{"compound": "NaCdSb", "space_group": "F-43m", "method": "r²SCAN+rVV10", "elastic shear modulus [GPa]": 21, "Young's modulus [GPa]": 54}
{"compound": "LiH2PO4·H2O", "space_group": "P21", "method": "r²SCAN+D4", "volume [Å³ per atom]": 8.8}
{"compound": "KGeCl5", "space_group": "P4/m", "method": "DFT-HSE06", "calculated electronic band gap [eV]": 2.71}
{"compound": "GeVO4", "space_group": "Cc", "method": "r²SCAN+U", "remark": "the magnetic order is undecided", "total magnetic moment per atom [μB/atom]": 0.17}